Simulation summary

| Compound | System | Method | Remark | Log10 of the rate constant of crossing the barrier in s⁻¹ (from the adsorbed state, 100 °C) | Log10 of the rate constant of crossing the barrier in s⁻¹ (from the adsorbed state, 200 °C) | Log10 of the rate constant of crossing the barrier in s⁻¹ (from the adsorbed state, 300 °C) | Log10 of the rate constant of crossing the barrier in s⁻¹ (from the adsorbed state, 400 °C) |
|---|---|---|---|---|---|---|---|
| (101) face of α-cristobalite (SiO2) bearing 4.9 single silanols (≡Si–OH) per square nanometre | reaction O-H* + In(acac)3 → O-In(acac)2* + Hacac (first ligand exchange), 1.63 nm² cell | transition-state theory on HSE06-D3(BJ)//r²SCAN+rVV10 with a ωB97M-V cluster correction | r2SCAN+rVV10 missed its lab check on barriers; a higher saddle may lie on the way; the products lie above the transition state | 8.9 | 9.7 | 10.2 | 10.6 |